Computed values

Q: What does DD-RSH-CAM give for Ir on Y's site in cubic Y2O3 [Ia-3] (on the 8a site with 6 O neighbours at a mean 2.28 Å) (remark: this charge state isn't settled)?
A: The minimum Ir–O interatomic distance in charge state -3 is 1.98 angstrom and the magnitude of the Ir displacement from its lattice site for defect charge -3 is 1.32 angstrom.